Simulation summary

crystal & symmetry & system & functional & remark & result & experiment \\
\hline
alpha-SnS & Pnma, #62 & - & r2SCANh & - & computed widest gap near the Fermi level 1.567 eV; computed gap between filled and empty levels 1.567 eV & band gap 1.08 eV (orthorhombic, single crystal, 300 K, indirect, optical absorption) \\
A-site-ordered perovskite Al$_4$Mn$_3$YO$_{12}$ & - & germanium-for-manganese substitution, 1 in 6 & PBEsol+U & not the ground state & computed widest gap near the Fermi level 1.253 eV; computed gap between filled and empty levels 0.607 eV & - \\
SiC & P3m1 & Re substituting for Si (site 1 of 5), 1 in 20 & SCAN+rVV10 & - & computed widest gap near the Fermi level 0.876 eV; computed gap between filled and empty levels 0.000 eV & undoped SiC (phase not stated): band gap 3.0 eV (298 K) \\
K$_2$NaTlI$_4$ & P2/m, #10 & - & HSE06 hybrid DFT & - & computed widest gap near the Fermi level 4.146 eV; computed gap between filled and empty levels 4.146 eV & - \\
Bi$_2$Ge$_3$O$_9$ & P6$_3$/m, #176 & Se$_{\mathrm{Ge}}$ defect, sublattice concentration 1/6 & DFT (PBEsol) & - & computed widest gap near the Fermi level 2.680 eV; computed gap between filled and empty levels 2.680 eV & - \\
Ba$_2$YB$_2$O$_6$Cl & P2$_1$/m, #11 & Lu$_{\mathrm{Y}}$ defect, sublattice concentration 1/4 & HSEsol & - & computed widest gap near the Fermi level 5.680 eV; computed gap between filled and empty levels 5.680 eV & - \\
Sb2SSeTe & - & neutral Se vacancy in a sheet, 20-atom cell & HSE06 hybrid DFT & - & computed widest gap near the Fermi level 0.783 eV; computed gap between filled and empty levels 0.783 eV & - \\
cassiterite (SnO$_2$) & - & Au$_{\mathrm{Sn}}$ defect, 12.5% Au substitution & HSE06 hybrid DFT & doubtful: a missing or small moment may come from starting with too little spin, or none & computed widest gap near the Fermi level 1.430 eV; computed gap between filled and empty levels 0.000 eV; net spin moment of the cell 0.000 μB; largest spin moment on one atom 0.000 μB & undoped SnO2 (tetragonal, P42/mnm): band gap 3.6 eV \\
chalcopyrite CuAlS$_2$ & - & vanadium substitutional on Cu, sublattice concentration 1/10 & DD-RSH-CAM & - & computed widest gap near the Fermi level 1.683 eV; computed gap between filled and empty levels 1.683 eV; net spin moment of the cell 4 μB; largest spin moment on one atom 2.953 μB & undoped CuAlS2 (chalcopyrite, I-42d): band gap 3.49 eV (300 K, direct, electroreflectance) \\
Mg$_2$ZnO$_3$ & Ama2, #40 & S$_{\mathrm{O}}$ defect (site 1 of 3), sublattice concentration 1/12 & EV93 & - & computed widest gap near the Fermi level 2.313 eV; computed gap between filled and empty levels 2.313 eV & - \\
KInSbH & R3m, #160 & neutral V$_{\mathrm{Sb}}$ defect, 52-atom supercell & DD-r2SCANH & - & computed widest gap near the Fermi level 0.818 eV; largest spin moment on one atom 0.077 μB & - \\
SnGe$_2$Si$_9$ & Cm, #8 & - & r2SCAN meta-GGA & - & computed widest gap near the Fermi level 0.503 eV; computed gap between filled and empty levels 0.503 eV & - \\
GaAl$_3$B$_2$P$_6$ & C2, #5 & C$_{\mathrm{P}}$ defect (next to 2 Al and 2 B), sublattice concentration 1/18 & HSE06 hybrid DFT & doubtful: the run may have ended in a false, metastable or unconverged electronic or spin state & computed widest gap near the Fermi level 1.181 eV; computed gap between filled and empty levels 0.000 eV & - \\
Mg2MnI6 & - & neutral Mn vacancy in a sheet, 36-atom cell & HISS & - & computed widest gap near the Fermi level 4.339 eV; computed gap between filled and empty levels 0.123 eV; net spin moment of the cell 13 μB; largest spin moment on one atom 4.698 μB & - \\
CuHg$_2$GaTe$_4$ & I$\bar{4}$, #82 & neutral Te$_{\mathrm{Hg}}$ defect (site 1 of 2), 32-atom supercell & HSE12 & doubtful & computed widest gap near the Fermi level 0.983 eV; computed gap between filled and empty levels 0.983 eV & - \\
Sr$_8$AuAs$_5$ & I$\bar{4}$, #82 & La$_{\mathrm{Sr}}$ defect (site 2 of 2), sublattice concentration 1/16 & HSE06 hybrid DFT & - & computed widest gap near the Fermi level 0.936 eV; computed gap between filled and empty levels 0.261 eV; net spin moment of the cell 1 μB & - \\
CNAS (Ca$_3$Al$_3$Si$_2$NbO$_{14}$) & - & In$_{\mathrm{Al}}$ defect, sublattice concentration 1/6 & r2SCAN meta-GGA & - & computed widest gap near the Fermi level 4.222 eV; computed gap between filled and empty levels 4.222 eV & - \\
tetragonal scheelite BiVO$_4$ & - & In$_{\mathrm{V}}$ defect, sublattice concentration 1/4 & HSE06 hybrid DFT & - & computed widest gap near the Fermi level 2.079 eV; computed gap between filled and empty levels 2.079 eV & - \\
GaAlSb$_2$ & I$\bar{4}$2d, #122 & Sn$_{\mathrm{Sb}}$ defect, sublattice concentration 1/16 & DFT-LDA & - & computed widest gap near the Fermi level 0.491 eV; computed gap between filled and empty levels 0.000 eV & - \\
Cd$_{10}$SSe$_5$Te$_4$ & P1, #1 & neutral Cu$_{\mathrm{i}}$ defect, 40-atom supercell & HSE06 hybrid DFT & - & computed widest gap near the Fermi level 0.919 eV; computed gap between filled and empty levels 0.000 eV & - \\
VBr$_2$ & P$\bar{3}$m1, #164 & neutral He$_{\mathrm{i}}$ defect, 27-atom supercell & HISS & not the ground state & computed widest gap near the Fermi level 4.905 eV; computed gap between filled and empty levels 4.905 eV; net spin moment of the cell 27 μB; largest spin moment on one atom 2.751 μB & - \\
K$_5$PtAuO$_2$ & P4/mmm, #123 & S$_{\mathrm{O}}$ defect, 25% S substitution & r2SCAN0 & doubtful & computed widest gap near the Fermi level 1.844 eV & - \\
AgGaP$_2$Se$_6$ & P$\bar{3}$1c, #163 & Ge$_{\mathrm{Ga}}$ defect, sublattice concentration 1/4 & HSE06+D3(BJ) & - & computed widest gap near the Fermi level 0.805 eV; computed gap between filled and empty levels 0.000 eV & undoped AgGaP2Se6 (α, orthorhombic, Pbca): band gap 2.6 eV \\
Sr2CoTaO6 & Fm-3m, #225 & - & HSE06 hybrid DFT & - & computed widest gap near the Fermi level 3.971 eV & - \\
NaBC & P-6m2 & - & AM05 & - & computed widest gap near the Fermi level 0.451 eV; computed gap between filled and empty levels 0.451 eV & - \\
monoclinic Ag$_2$CO$_3$ & - & Ir$_{\mathrm{Ag}}$ defect, 12.5% Ir substitution & r2SCAN meta-GGA & - & computed widest gap near the Fermi level 0.357 eV; computed gap between filled and empty levels 0.357 eV & undoped Ag2CO3 (monoclinic, P21/m): band gap 2.5 eV \\
AgHgSI & Pmma, #51 & Br$_{\mathrm{I}}$ defect (6-fold site), sublattice concentration 1/8 & r2SCAN+D4 & - & computed widest gap near the Fermi level 1.594 eV; computed gap between filled and empty levels 1.594 eV & - \\
α-Ga$_2$O$_3$ & R$\bar{3}$c, #167 & - & HSE06 hybrid DFT & - & computed widest gap near the Fermi level 4.624 eV; computed gap between filled and empty levels 4.624 eV & band gap 5.1 eV (α, corundum) \\
HfO$_2$ & Pca2$_1$, #29 & - & HLE16 & - & computed widest gap near the Fermi level 4.434 eV; computed gap between filled and empty levels 4.434 eV & HfO2 (monoclinic, P21/c): band gap 5.7 eV \\
Ga2Se2Te & I41md & Au substituting for Ga, 1 in 16 & DD-r2SCANH & - & computed widest gap near the Fermi level 1.940 eV & - \\
In6Al2P5As3 & P1 & - & DFT (PBEsol) & - & computed widest gap near the Fermi level 0.632 eV; computed gap between filled and empty levels 0.632 eV & - \\
zircon-type ZrSiO$_4$ & - & - & r2SCAN meta-GGA & - & computed widest gap near the Fermi level 5.236 eV; computed gap between filled and empty levels 5.236 eV & band gap 6.5 eV (body-centred tetragonal, approximate experimental value) \\